Relaxed structures from a DFT study of these cases:
- a 2-atom Nb cluster on α-cristobalite SiO2(101) with 4.9 F per nm²
- a single Nb adatom on α-cristobalite SiO2(101) with 4.9 F per nm²
- a 3-atom Nb cluster on α-cristobalite SiO2(101) with 4.9 F per nm²
- a 4-atom Nb cluster on α-cristobalite SiO2(101) with 4.9 F per nm²
- a 5-atom Nb cluster on α-cristobalite SiO2(101) with 4.9 F per nm²
- a 6-atom Nb cluster on α-cristobalite SiO2(101) with 4.9 F per nm²

They can include metastable forms and reference structures, such as a clean host or a free molecule. Learned potentials proposed many of the starting structures, and made any amorphous part.

A slab (F8H8NbO56Si32, net moment 5 μB), relaxed in r2SCAN+rVV10 with the first 40 atoms held:
105
Lattice="12.8567 0 0 -2.0524 12.6918 0 0 0 26.7" pbc="T T F"
H 7.08 2.814 2
H 3.353 5.987 2
H -0.375 9.16 2
H 8.755 12.333 2
H 1.73 0.184 2.474
H 10.859 3.357 2.474
H 7.132 6.53 2.474
H 3.405 9.703 2.474
O 5.86 1.102 3.332
O 2.133 4.275 3.332
O 11.262 7.448 3.332
O 7.535 10.621 3.332
Si 6.589 2.542 3.355
Si 2.862 5.715 3.355
Si -0.866 8.888 3.355
Si 8.264 12.061 3.355
Si 2.254 0.294 3.843
O 9.267 0.518 3.774
Si 11.383 3.467 3.843
O 5.539 3.691 3.774
Si 7.656 6.64 3.843
O 1.812 6.864 3.774
Si 3.929 9.813 3.843
O 10.941 10.037 3.774
O 0 2.816 3.898
O 9.129 5.989 3.898
O 5.402 9.162 3.898
O 1.675 12.335 3.898
Si 5.232 0.017 4.345
O 2.383 1.84 4.29
Si 1.505 3.19 4.345
O 11.512 5.013 4.29
Si 10.634 6.363 4.345
O 7.785 8.186 4.29
Si 6.907 9.536 4.345
O 4.058 11.359 4.29
O 7.806 2.578 4.414
O 4.078 5.75 4.414
O 0.351 8.923 4.414
O 9.48 12.096 4.414
Si 9.105 1.717 4.847
Si 5.376 4.891 4.847
Si 1.651 8.066 4.843
Si 10.778 11.235 4.84
O 10.407 2.676 4.867
O 6.68 5.847 4.866
O 2.953 9.022 4.865
O -0.777 12.193 4.866
O 5.274 0.665 5.824
O 1.484 3.794 5.847
O 10.667 7.018 5.821
O 6.948 10.183 5.825
O 8.932 1.107 6.33
O 5.174 4.31 6.338
O 1.471 7.477 6.334
O 10.585 10.597 6.309
Si 4.73 0.43 7.324
Si 10.14 6.781 7.324
O 5.69 8.495 7.349
Si 6.416 9.936 7.326
O 1.901 11.707 7.337
Si 1.029 3.624 7.391
O 9.442 5.332 7.375
O 0.312 2.179 7.538
O 3.71 1.608 7.729
O 9.082 7.929 7.729
O 5.364 11.088 7.728
Si 9.55 1.291 7.815
O 7.314 3.83 7.809
Si 5.84 4.478 7.804
O 0.026 4.846 7.757
Si 2.124 7.687 7.8
O -0.154 10.115 7.847
Si -1.623 10.782 7.777
O 11.03 0.641 7.895
O 3.579 6.998 7.873
O -1.454 12.352 8.101
O 9.685 2.851 8.189
O 5.984 6.034 8.21
O 2.294 9.251 8.158
O 2.338 3.745 8.325
Si 8.804 4.185 8.305
Si 5.085 7.36 8.313
Si 1.339 10.539 8.284
O 5.957 0.457 8.372
Si 12.536 0.953 8.359
O 11.379 6.893 8.355
O 7.644 10.005 8.372
O 8.569 0.529 8.84
Si 3.569 2.818 8.789
Si -0.174 6.066 8.793
Si 8.935 9.138 8.791
O 10.254 10.061 8.832
Si 5.203 12.294 8.792
O 4.91 3.702 8.865
O 1.133 6.991 8.864
F 8.762 4.702 9.789
F 5.108 7.891 9.791
F 1.343 11.046 9.772
F 12.568 1.081 9.962
F 3.294 2.228 10.215
F 8.716 8.554 10.227
F 4.979 11.704 10.226
F -0.429 5.662 10.323
Nb 12.315 3.324 10.632

A slab (F8H8NbO56Si32, net moment 5 μB), relaxed in r2SCAN+rVV10 with the first 40 atoms held:
105
Lattice="12.8567 0 0 -2.0524 12.6918 0 0 0 26.7" pbc="T T F"
H 7.08 2.814 2
H 3.353 5.987 2
H -0.375 9.16 2
H 8.755 12.333 2
H 1.73 0.184 2.474
H 10.859 3.357 2.474
H 7.132 6.53 2.474
H 3.405 9.703 2.474
O 5.86 1.102 3.332
O 2.133 4.275 3.332
O 11.262 7.448 3.332
O 7.535 10.621 3.332
Si 6.589 2.542 3.355
Si 2.862 5.715 3.355
Si -0.866 8.888 3.355
Si 8.264 12.061 3.355
Si 2.254 0.294 3.843
O 9.267 0.518 3.774
Si 11.383 3.467 3.843
O 5.539 3.691 3.774
Si 7.656 6.64 3.843
O 1.812 6.864 3.774
Si 3.929 9.813 3.843
O 10.941 10.037 3.774
O 0 2.816 3.898
O 9.129 5.989 3.898
O 5.402 9.162 3.898
O 1.675 12.335 3.898
Si 5.232 0.017 4.345
O 2.383 1.84 4.29
Si 1.505 3.19 4.345
O 11.512 5.013 4.29
Si 10.634 6.363 4.345
O 7.785 8.186 4.29
Si 6.907 9.536 4.345
O 4.058 11.359 4.29
O 7.806 2.578 4.414
O 4.078 5.75 4.414
O 0.351 8.923 4.414
O 9.48 12.096 4.414
Si 9.105 1.72 4.844
Si 5.376 4.892 4.846
Si 1.649 8.064 4.846
Si 10.778 11.237 4.848
O 10.408 2.674 4.866
O 6.68 5.847 4.866
O 2.953 9.02 4.866
O -0.774 12.192 4.866
O 5.265 0.646 5.835
O 1.534 3.818 5.834
O 10.673 6.995 5.83
O 6.927 10.168 5.833
O 8.908 1.126 6.33
O 5.176 4.298 6.332
O 1.446 7.469 6.33
O 10.577 10.646 6.335
Si 4.694 0.373 7.318
O 0.238 2.115 7.329
Si 0.98 3.55 7.325
O 9.359 5.301 7.315
Si 10.112 6.731 7.319
O 5.632 8.46 7.325
Si 6.388 9.886 7.327
O 1.899 11.632 7.309
O 3.658 1.537 7.727
O -0.062 4.712 7.73
O 9.075 7.897 7.715
Si 9.523 1.3 7.817
Si 5.788 4.453 7.822
Si 2.057 7.625 7.819
Si -1.672 10.799 7.827
O 5.346 11.049 7.753
O 10.984 0.625 7.899
O 7.259 3.793 7.889
O 3.525 6.96 7.888
O -0.202 10.134 7.894
O 9.672 2.854 8.22
O 5.93 6.008 8.236
O 2.208 9.182 8.225
O -1.521 12.355 8.235
Si 12.494 0.996 8.321
Si 8.766 4.18 8.306
Si 5.031 7.338 8.313
Si 1.306 10.511 8.304
O 5.903 0.401 8.392
O 2.197 3.595 8.384
O 11.323 6.763 8.384
O 7.604 9.926 8.38
O 8.511 0.55 8.824
Si 3.499 2.741 8.794
O 4.805 3.677 8.833
Si -0.229 5.915 8.797
O 1.072 6.861 8.836
Si 8.908 9.082 8.804
O 10.207 10.029 8.845
Si 5.181 12.281 8.772
F 12.538 1.561 9.786
F 8.803 4.739 9.773
F 5.06 7.901 9.78
F 1.361 11.079 9.768
F 3.291 2.145 10.227
F -0.435 5.322 10.231
F 8.71 8.445 10.22
F 4.972 11.717 10.25
Nb 6.747 11.2 11.807

A slab (F8H8NbO56Si32, net moment 5 μB), relaxed in r2SCAN+rVV10 with the first 40 atoms held:
105
Lattice="12.8567 0 0 -2.0524 12.6918 0 0 0 26.7" pbc="T T F"
H 7.08 2.814 2
H 3.353 5.987 2
H -0.375 9.16 2
H 8.755 12.333 2
H 1.73 0.184 2.474
H 10.859 3.357 2.474
H 7.132 6.53 2.474
H 3.405 9.703 2.474
O 5.86 1.102 3.332
O 2.133 4.275 3.332
O 11.262 7.448 3.332
O 7.535 10.621 3.332
Si 6.589 2.542 3.355
Si 2.862 5.715 3.355
Si -0.866 8.888 3.355
Si 8.264 12.061 3.355
Si 2.254 0.294 3.843
O 9.267 0.518 3.774
Si 11.383 3.467 3.843
O 5.539 3.691 3.774
Si 7.656 6.64 3.843
O 1.812 6.864 3.774
Si 3.929 9.813 3.843
O 10.941 10.037 3.774
O 0 2.816 3.898
O 9.129 5.989 3.898
O 5.402 9.162 3.898
O 1.675 12.335 3.898
Si 5.232 0.017 4.345
O 2.383 1.84 4.29
Si 1.505 3.19 4.345
O 11.512 5.013 4.29
Si 10.634 6.363 4.345
O 7.785 8.186 4.29
Si 6.907 9.536 4.345
O 4.058 11.359 4.29
O 7.806 2.578 4.414
O 4.078 5.75 4.414
O 0.351 8.923 4.414
O 9.48 12.096 4.414
Si 9.103 1.719 4.845
Si 5.376 4.891 4.846
Si 10.778 11.238 4.846
O 10.408 2.674 4.866
O 6.681 5.846 4.866
Si 1.647 8.061 4.85
O 2.952 9.016 4.867
O -0.775 12.193 4.865
O 5.265 0.662 5.827
O 1.55 3.818 5.831
O 10.656 7.001 5.829
O 6.943 10.18 5.827
O 8.902 1.13 6.332
O 5.175 4.3 6.332
O 1.447 7.458 6.34
O 10.579 10.648 6.334
Si 4.693 0.419 7.315
Si 0.985 3.588 7.321
Si 10.102 6.763 7.323
O 5.629 8.494 7.307
Si 6.375 9.927 7.315
O 1.86 11.697 7.309
O 0.202 2.176 7.354
O 9.365 5.327 7.359
O 3.672 1.603 7.711
O -0.029 4.796 7.669
O 9.07 7.933 7.722
O 5.335 11.094 7.708
Si 9.505 1.301 7.824
Si 5.788 4.478 7.819
Si 2.084 7.67 7.815
Si -1.677 10.832 7.825
O 10.974 0.638 7.904
O 7.256 3.811 7.894
O 3.542 6.99 7.888
O -0.212 10.163 7.916
O 2.216 9.241 8.141
O 9.66 2.859 8.221
O 5.949 6.038 8.203
O -1.522 12.395 8.205
Si 12.48 1.025 8.321
Si 8.76 4.188 8.324
Si 5.054 7.369 8.305
Si 1.301 10.557 8.298
O 5.902 0.436 8.384
O 2.187 3.634 8.393
O 11.334 6.825 8.369
O 7.581 9.967 8.387
O 8.508 0.546 8.837
Si 3.499 2.787 8.797
O 4.797 3.735 8.847
Si -0.241 5.948 8.771
Si 8.892 9.128 8.797
O 10.182 10.086 8.844
Si 5.16 12.284 8.788
O 1.08 6.909 8.869
F 12.521 1.555 9.799
F 8.792 4.723 9.801
F 5.137 7.928 9.77
F 1.383 11.105 9.767
F 3.29 2.173 10.222
F -0.471 5.283 10.171
F 8.687 8.521 10.226
F 4.957 11.678 10.217
Nb 1.755 7.486 11.088

A slab (F8H8NbO56Si32, net moment 5 μB), relaxed in r2SCAN+rVV10 with the first 40 atoms held:
105
Lattice="12.8567 0 0 -2.0524 12.6918 0 0 0 26.7" pbc="T T F"
H 7.08 2.814 2
H 3.353 5.987 2
H -0.375 9.16 2
H 8.755 12.333 2
H 1.73 0.184 2.474
H 10.859 3.357 2.474
H 7.132 6.53 2.474
H 3.405 9.703 2.474
O 5.86 1.102 3.332
O 2.133 4.275 3.332
O 11.262 7.448 3.332
O 7.535 10.621 3.332
Si 6.589 2.542 3.355
Si 2.862 5.715 3.355
Si -0.866 8.888 3.355
Si 8.264 12.061 3.355
Si 2.254 0.294 3.843
O 9.267 0.518 3.774
Si 11.383 3.467 3.843
O 5.539 3.691 3.774
Si 7.656 6.64 3.843
O 1.812 6.864 3.774
Si 3.929 9.813 3.843
O 10.941 10.037 3.774
O 0 2.816 3.898
O 9.129 5.989 3.898
O 5.402 9.162 3.898
O 1.675 12.335 3.898
Si 5.232 0.017 4.345
O 2.383 1.84 4.29
Si 1.505 3.19 4.345
O 11.512 5.013 4.29
Si 10.634 6.363 4.345
O 7.785 8.186 4.29
Si 6.907 9.536 4.345
O 4.058 11.359 4.29
O 7.806 2.578 4.414
O 4.078 5.75 4.414
O 0.351 8.923 4.414
O 9.48 12.096 4.414
Si 9.103 1.719 4.845
Si 5.377 4.891 4.846
Si 1.649 8.065 4.846
Si 10.778 11.237 4.845
O 10.409 2.672 4.867
O 6.68 5.847 4.866
O 2.953 9.02 4.866
O -0.776 12.194 4.867
O 5.265 0.65 5.832
O 1.537 3.818 5.834
O 10.663 6.997 5.832
O 6.938 10.168 5.832
O 8.892 1.129 6.329
O 5.179 4.296 6.333
O 1.452 7.469 6.332
O 10.58 10.637 6.329
Si 4.72 0.377 7.325
Si 1.001 3.559 7.332
O 9.39 5.284 7.328
Si 10.119 6.725 7.327
O 5.658 8.457 7.327
Si 6.396 9.894 7.327
O 1.925 11.634 7.321
O 0.265 2.119 7.355
O 3.675 1.535 7.737
O -0.047 4.712 7.74
O 9.068 7.873 7.745
O 5.346 11.046 7.74
O 10.994 0.623 7.83
Si 9.516 1.279 7.814
Si 5.802 4.45 7.819
Si 2.074 7.625 7.818
Si -1.654 10.779 7.815
O 7.274 3.791 7.876
O 3.543 6.961 7.878
O -0.179 10.129 7.872
O 9.676 2.831 8.231
O 5.946 6.004 8.233
O 2.225 9.18 8.227
O -1.506 12.342 8.216
Si 12.495 0.966 8.275
Si 8.779 4.164 8.309
Si 5.049 7.336 8.308
Si 1.324 10.51 8.304
O 5.935 0.415 8.383
O 2.223 3.605 8.382
O 11.343 6.773 8.378
O 7.618 9.941 8.378
O 8.54 0.506 8.828
Si 3.52 2.742 8.798
O 4.827 3.675 8.839
Si -0.214 5.922 8.798
O 1.092 6.859 8.838
Si 8.912 9.085 8.806
O 10.233 10.003 8.832
Si 5.186 12.255 8.801
F 12.518 1.53 9.777
F 8.806 4.72 9.778
F 5.074 7.892 9.778
F 1.349 11.068 9.773
F 3.295 2.157 10.234
F -0.428 5.332 10.234
F 8.695 8.498 10.241
F 4.971 11.673 10.238
Nb 11.357 0.287 11.474

A slab (F8H8NbO56Si32, net moment 3 μB), relaxed in r2SCAN+rVV10 with the first 40 atoms held:
105
Lattice="12.8567 0 0 -2.0524 12.6918 0 0 0 26.7" pbc="T T F"
H 7.08 2.814 2
H 3.353 5.987 2
H -0.375 9.16 2
H 8.755 12.333 2
H 1.73 0.184 2.474
H 10.859 3.357 2.474
H 7.132 6.53 2.474
H 3.405 9.703 2.474
O 5.86 1.102 3.332
O 2.133 4.275 3.332
O 11.262 7.448 3.332
O 7.535 10.621 3.332
Si 6.589 2.542 3.355
Si 2.862 5.715 3.355
Si -0.866 8.888 3.355
Si 8.264 12.061 3.355
Si 2.254 0.294 3.843
O 9.267 0.518 3.774
Si 11.383 3.467 3.843
O 5.539 3.691 3.774
Si 7.656 6.64 3.843
O 1.812 6.864 3.774
Si 3.929 9.813 3.843
O 10.941 10.037 3.774
O 0 2.816 3.898
O 9.129 5.989 3.898
O 5.402 9.162 3.898
O 1.675 12.335 3.898
Si 5.232 0.017 4.345
O 2.383 1.84 4.29
Si 1.505 3.19 4.345
O 11.512 5.013 4.29
Si 10.634 6.363 4.345
O 7.785 8.186 4.29
Si 6.907 9.536 4.345
O 4.058 11.359 4.29
O 7.806 2.578 4.414
O 4.078 5.75 4.414
O 0.351 8.923 4.414
O 9.48 12.096 4.414
Si 5.373 4.895 4.839
Si 1.653 8.062 4.845
Si 10.779 11.24 4.839
Si 9.104 1.719 4.859
O 10.415 2.664 4.857
O 6.677 5.85 4.868
O 2.953 9.023 4.868
O -0.772 12.192 4.868
O 5.275 0.639 5.836
O 1.544 3.791 5.845
O 10.618 7.025 5.836
O 6.936 10.164 5.834
O 8.934 1.124 6.347
O 5.113 4.343 6.331
O 1.503 7.427 6.322
O 10.594 10.62 6.316
O 9.665 4.974 7.123
Si 10.234 6.458 7.307
O 5.85 8.272 7.275
Si 6.516 9.748 7.33
O 2.171 11.468 7.329
Si 4.874 0.255 7.351
O 0.578 1.886 7.374
Si 1.163 3.391 7.363
O 7.394 3.665 7.446
Si 5.95 4.295 7.712
O -0.048 10.098 7.713
O 11.118 0.668 7.752
Si 9.602 1.237 7.825
O 3.674 6.855 7.793
Si 2.174 7.487 7.792
Si -1.564 10.646 7.77
O 3.797 1.317 7.904
O 0.053 4.419 7.915
O 5.45 10.784 7.929
O 9.072 7.399 8.049
O 6.167 0.31 8.308
Si 12.604 0.873 8.317
O 2.465 3.522 8.309
Si 8.776 4.136 8.294
O 6.117 5.856 8.285
O 11.525 6.602 8.266
Si 5.172 7.194 8.253
O 2.285 9.021 8.284
O 7.835 9.735 8.263
Si 1.436 10.388 8.267
O 9.618 2.726 8.41
O -1.556 12.139 8.371
O 10.445 9.632 8.701
O 8.767 0.255 8.801
Si 3.701 2.634 8.831
O 5.065 3.489 8.789
Si -0.089 5.742 8.821
O 1.257 6.627 8.792
Si 9.057 8.855 8.804
Si 5.348 12.118 8.842
F 5.179 7.763 9.725
F 1.363 10.955 9.732
F 12.573 1.464 9.773
Nb 7.973 5.929 9.926
F 3.446 2.211 10.316
F -0.361 5.345 10.31
F 8.794 8.548 10.336
F 5.065 11.682 10.32
F 8.265 5.551 11.751

A slab (F8H8NbO56Si32, net moment 5 μB), relaxed in PBEsol with the first 40 atoms held:
105
Lattice="12.8567 0 0 -2.0524 12.6918 0 0 0 26.7" pbc="T T F"
H 7.08 2.814 2
H 3.353 5.987 2
H -0.375 9.16 2
H 8.755 12.333 2
H 1.73 0.184 2.474
H 10.859 3.357 2.474
H 7.132 6.53 2.474
H 3.405 9.703 2.474
O 5.86 1.102 3.332
O 2.133 4.275 3.332
O 11.262 7.448 3.332
O 7.535 10.621 3.332
Si 6.589 2.542 3.355
Si 2.862 5.715 3.355
Si -0.866 8.888 3.355
Si 8.264 12.061 3.355
Si 2.254 0.294 3.843
O 9.267 0.518 3.774
Si 11.383 3.467 3.843
O 5.539 3.691 3.774
Si 7.656 6.64 3.843
O 1.812 6.864 3.774
Si 3.929 9.813 3.843
O 10.941 10.037 3.774
O 0 2.816 3.898
O 9.129 5.989 3.898
O 5.402 9.162 3.898
O 1.675 12.335 3.898
Si 5.232 0.017 4.345
O 2.383 1.84 4.29
Si 1.505 3.19 4.345
O 11.512 5.013 4.29
Si 10.634 6.363 4.345
O 7.785 8.186 4.29
Si 6.907 9.536 4.345
O 4.058 11.359 4.29
O 7.806 2.578 4.414
O 4.078 5.75 4.414
O 0.351 8.923 4.414
O 9.48 12.096 4.414
Si 9.106 1.718 4.858
O 10.414 2.676 4.882
Si 5.379 4.891 4.858
O 6.687 5.848 4.882
Si 1.65 8.06 4.864
O 2.958 9.017 4.882
Si 10.781 11.237 4.859
O -0.769 12.196 4.881
O 5.266 0.657 5.838
O 1.549 3.81 5.844
O 10.655 6.991 5.843
O 6.941 10.171 5.84
O 8.904 1.135 6.355
O 5.177 4.307 6.356
O 1.448 7.462 6.364
O 10.581 10.653 6.356
Si 4.696 0.423 7.336
Si 0.987 3.59 7.344
Si 10.101 6.763 7.347
Si 6.381 9.929 7.342
O 1.849 11.706 7.346
O 0.198 2.178 7.399
O 9.354 5.328 7.4
O 5.631 8.494 7.362
O 3.674 1.618 7.725
O -0.032 4.806 7.685
O 9.068 7.943 7.739
O 5.337 11.105 7.728
Si 2.097 7.678 7.844
O 10.975 0.625 7.941
Si 9.508 1.307 7.855
O 7.255 3.794 7.93
Si 5.792 4.484 7.851
O 3.549 6.966 7.904
O -0.207 10.15 7.95
Si -1.67 10.837 7.856
O 2.248 9.257 8.157
O 9.678 2.866 8.267
O 5.971 6.043 8.254
Si 1.305 10.558 8.347
O -1.504 12.4 8.251
O 5.904 0.454 8.415
Si 12.479 1.025 8.375
O 2.189 3.651 8.426
Si 8.757 4.187 8.376
O 11.33 6.834 8.407
Si 5.052 7.365 8.362
O 7.589 9.99 8.418
Si 3.501 2.792 8.829
Si -0.249 5.942 8.813
Si 8.897 9.133 8.829
Si 5.162 12.29 8.821
O 8.512 0.558 8.883
O 4.801 3.747 8.893
O 1.081 6.91 8.902
O 10.192 10.094 8.89
F 5.105 7.907 9.843
F 1.388 11.104 9.826
F 12.513 1.544 9.866
F 8.781 4.713 9.865
F -0.482 5.255 10.212
F 3.288 2.173 10.26
F 8.684 8.524 10.265
F 4.954 11.682 10.258
Nb 1.666 7.594 11.004

A slab (F8H8NbO56Si32, net moment 5 μB), relaxed in rev-vdW-DF2 with the first 40 atoms held:
105
Lattice="12.8567 0 0 -2.0524 12.6918 0 0 0 26.7" pbc="T T F"
H 7.08 2.814 2
H 3.353 5.987 2
H -0.375 9.16 2
H 8.755 12.333 2
H 1.73 0.184 2.474
H 10.859 3.357 2.474
H 7.132 6.53 2.474
H 3.405 9.703 2.474
O 5.86 1.102 3.332
O 2.133 4.275 3.332
O 11.262 7.448 3.332
O 7.535 10.621 3.332
Si 6.589 2.542 3.355
Si 2.862 5.715 3.355
Si -0.866 8.888 3.355
Si 8.264 12.061 3.355
Si 2.254 0.294 3.843
O 9.267 0.518 3.774
Si 11.383 3.467 3.843
O 5.539 3.691 3.774
Si 7.656 6.64 3.843
O 1.812 6.864 3.774
Si 3.929 9.813 3.843
O 10.941 10.037 3.774
O 0 2.816 3.898
O 9.129 5.989 3.898
O 5.402 9.162 3.898
O 1.675 12.335 3.898
Si 5.232 0.017 4.345
O 2.383 1.84 4.29
Si 1.505 3.19 4.345
O 11.512 5.013 4.29
Si 10.634 6.363 4.345
O 7.785 8.186 4.29
Si 6.907 9.536 4.345
O 4.058 11.359 4.29
O 7.806 2.578 4.414
O 4.078 5.75 4.414
O 0.351 8.923 4.414
O 9.48 12.096 4.414
Si 9.105 1.715 4.864
O 10.415 2.675 4.892
Si 5.377 4.888 4.864
O 6.688 5.847 4.891
Si 1.648 8.057 4.869
O 2.96 9.017 4.892
Si 10.779 11.234 4.865
O -0.767 12.195 4.891
O 5.266 0.667 5.838
O 1.552 3.822 5.843
O 10.656 7.005 5.841
O 6.942 10.183 5.839
O 8.894 1.117 6.358
O 5.167 4.287 6.358
O 1.435 7.446 6.367
O 10.57 10.635 6.359
Si 4.68 0.418 7.331
Si 0.971 3.586 7.337
Si 10.086 6.76 7.339
O 5.622 8.48 7.327
Si 6.363 9.926 7.333
O 1.849 11.684 7.32
O 0.194 2.16 7.366
O 9.351 5.312 7.369
O 3.641 1.603 7.722
O -0.062 4.795 7.679
O 9.037 7.931 7.734
O 5.304 11.093 7.722
Si 2.087 7.65 7.849
O 10.976 0.596 7.938
Si 9.506 1.282 7.859
O 7.256 3.766 7.927
Si 5.788 4.458 7.854
O 3.544 6.941 7.91
O -0.209 10.118 7.947
Si -1.674 10.812 7.86
O 5.976 6.024 8.247
O 2.248 9.23 8.176
O -1.495 12.381 8.248
O 9.686 2.847 8.263
Si 5.057 7.351 8.342
Si 1.307 10.541 8.333
O 5.882 0.45 8.423
Si 12.485 1.009 8.358
O 2.167 3.646 8.433
Si 8.763 4.173 8.36
O 11.31 6.833 8.412
O 7.564 9.983 8.426
Si 3.478 2.778 8.834
Si -0.268 5.933 8.813
Si 8.873 9.12 8.835
Si 5.14 12.277 8.825
O 8.502 0.536 8.886
O 4.79 3.724 8.896
O 1.071 6.893 8.919
O 10.178 10.073 8.893
F 12.525 1.555 9.845
F 8.794 4.724 9.845
F 5.123 7.921 9.819
F 1.388 11.105 9.811
F -0.511 5.238 10.212
F 3.262 2.147 10.265
F 8.659 8.497 10.27
F 4.929 11.654 10.261
Nb 1.723 7.503 11.107

A slab (F8H8Nb2O56Si32), relaxed in r2SCAN+rVV10 with the first 40 atoms held:
106
Lattice="12.8567 0 0 -2.0524 12.6918 0 0 0 26.7" pbc="T T F"
H 7.08 2.814 2
H 3.353 5.987 2
H -0.375 9.16 2
H 8.755 12.333 2
H 1.73 0.184 2.474
H 10.859 3.357 2.474
H 7.132 6.53 2.474
H 3.405 9.703 2.474
O 5.86 1.102 3.332
O 2.133 4.275 3.332
O 11.262 7.448 3.332
O 7.535 10.621 3.332
Si 6.589 2.542 3.355
Si 2.862 5.715 3.355
Si -0.866 8.888 3.355
Si 8.264 12.061 3.355
Si 2.254 0.294 3.843
O 9.267 0.518 3.774
Si 11.383 3.467 3.843
O 5.539 3.691 3.774
Si 7.656 6.64 3.843
O 1.812 6.864 3.774
Si 3.929 9.813 3.843
O 10.941 10.037 3.774
O 0 2.816 3.898
O 9.129 5.989 3.898
O 5.402 9.162 3.898
O 1.675 12.335 3.898
Si 5.232 0.017 4.345
O 2.383 1.84 4.29
Si 1.505 3.19 4.345
O 11.512 5.013 4.29
Si 10.634 6.363 4.345
O 7.785 8.186 4.29
Si 6.907 9.536 4.345
O 4.058 11.359 4.29
O 7.806 2.578 4.414
O 4.078 5.75 4.414
O 0.351 8.923 4.414
O 9.48 12.096 4.414
Si 9.103 1.719 4.846
Si 5.377 4.893 4.845
Si 1.649 8.065 4.845
Si 10.779 11.237 4.847
O 10.408 2.673 4.866
O 6.68 5.846 4.866
O 2.953 9.019 4.866
O -0.775 12.194 4.865
O 5.268 0.645 5.832
O 1.536 3.822 5.833
O 10.663 6.994 5.833
O 6.933 10.168 5.832
O 8.893 1.13 6.332
O 5.174 4.303 6.333
O 1.443 7.469 6.33
O 10.589 10.634 6.331
Si 4.701 0.379 7.316
O 0.209 2.133 7.314
Si 0.962 3.562 7.317
O 9.355 5.302 7.328
Si 10.102 6.735 7.323
O 5.623 8.473 7.322
Si 6.371 9.906 7.322
O 1.892 11.644 7.322
O 3.659 1.551 7.702
O -0.069 4.731 7.721
O 9.062 7.902 7.722
O 5.329 11.069 7.723
Si 9.495 1.291 7.825
Si 5.782 4.468 7.822
Si 2.052 7.631 7.819
Si -1.676 10.81 7.827
O 10.962 0.623 7.901
O 7.247 3.801 7.902
O 3.52 6.965 7.894
O -0.206 10.153 7.936
O 9.649 2.845 8.235
O 5.926 6.022 8.236
O 2.204 9.188 8.221
O -1.538 12.374 8.209
Si 12.471 1.007 8.301
Si 8.757 4.18 8.316
Si 5.026 7.352 8.313
Si 1.312 10.521 8.321
O 5.899 0.42 8.395
O 2.172 3.586 8.39
O 11.313 6.777 8.388
O 7.58 9.944 8.389
O 8.506 0.527 8.838
Si 3.494 2.753 8.761
O 4.786 3.699 8.832
Si -0.237 5.928 8.795
O 1.065 6.872 8.838
Si 8.891 9.099 8.794
O 10.185 10.052 8.839
Si 5.159 12.266 8.798
F 12.514 1.58 9.772
F 8.797 4.742 9.783
F 5.062 7.917 9.778
F 1.404 11.076 9.792
F 3.302 2.133 10.206
F -0.444 5.325 10.224
F 8.686 8.497 10.225
F 4.954 11.664 10.227
Nb 1.896 0.673 11.82
Nb 2.166 1.321 13.767

A slab (F8H8Nb2O56Si32), relaxed in r2SCAN+rVV10 with the first 40 atoms held:
106
Lattice="12.8567 0 0 -2.0524 12.6918 0 0 0 26.7" pbc="T T F"
H 7.08 2.814 2
H 3.353 5.987 2
H -0.375 9.16 2
H 8.755 12.333 2
H 1.73 0.184 2.474
H 10.859 3.357 2.474
H 7.132 6.53 2.474
H 3.405 9.703 2.474
O 5.86 1.102 3.332
O 2.133 4.275 3.332
O 11.262 7.448 3.332
O 7.535 10.621 3.332
Si 6.589 2.542 3.355
Si 2.862 5.715 3.355
Si -0.866 8.888 3.355
Si 8.264 12.061 3.355
Si 2.254 0.294 3.843
O 9.267 0.518 3.774
Si 11.383 3.467 3.843
O 5.539 3.691 3.774
Si 7.656 6.64 3.843
O 1.812 6.864 3.774
Si 3.929 9.813 3.843
O 10.941 10.037 3.774
O 0 2.816 3.898
O 9.129 5.989 3.898
O 5.402 9.162 3.898
O 1.675 12.335 3.898
Si 5.232 0.017 4.345
O 2.383 1.84 4.29
Si 1.505 3.19 4.345
O 11.512 5.013 4.29
Si 10.634 6.363 4.345
O 7.785 8.186 4.29
Si 6.907 9.536 4.345
O 4.058 11.359 4.29
O 7.806 2.578 4.414
O 4.078 5.75 4.414
O 0.351 8.923 4.414
O 9.48 12.096 4.414
Si 9.104 1.718 4.847
Si 5.377 4.892 4.845
Si 1.649 8.065 4.846
Si 10.778 11.237 4.846
O 10.408 2.673 4.866
O 6.68 5.847 4.866
O 2.953 9.02 4.866
O -0.775 12.193 4.866
O 5.261 0.653 5.83
O 1.534 3.822 5.832
O 10.664 6.993 5.833
O 6.938 10.168 5.832
O 8.903 1.125 6.333
O 5.177 4.3 6.333
O 1.449 7.473 6.333
O 10.581 10.644 6.332
Si 4.711 0.375 7.319
O 0.23 2.122 7.323
Si 0.972 3.556 7.32
O 9.369 5.295 7.331
Si 10.112 6.729 7.325
O 5.64 8.469 7.325
Si 6.386 9.902 7.324
O 1.908 11.637 7.313
O 3.665 1.537 7.728
O -0.064 4.72 7.729
O 9.07 7.892 7.729
O 5.345 11.064 7.731
Si 9.512 1.283 7.824
Si 5.793 4.463 7.82
Si 2.061 7.631 7.822
Si -1.667 10.804 7.823
O 10.982 0.62 7.893
O 7.259 3.798 7.892
O 3.531 6.97 7.889
O -0.197 10.143 7.897
O 9.662 2.839 8.23
O 5.936 6.016 8.231
O 2.207 9.187 8.232
O -1.52 12.361 8.227
Si 12.489 0.998 8.312
Si 8.767 4.171 8.316
Si 5.038 7.348 8.312
Si 1.312 10.52 8.309
O 5.925 0.415 8.377
O 2.191 3.593 8.38
O 11.328 6.774 8.384
O 7.601 9.943 8.384
O 8.529 0.516 8.841
Si 3.504 2.754 8.77
O 4.8 3.696 8.834
Si -0.227 5.922 8.798
O 1.078 6.861 8.837
Si 8.905 9.092 8.798
O 10.205 10.038 8.838
Si 5.176 12.264 8.801
F 12.532 1.56 9.778
F 8.804 4.728 9.785
F 5.073 7.907 9.78
F 1.359 11.093 9.773
F 3.277 2.162 10.223
F -0.437 5.326 10.23
F 8.694 8.498 10.23
F 4.968 11.656 10.232
Nb 4.728 1.116 12.089
Nb 3.716 1.147 13.893
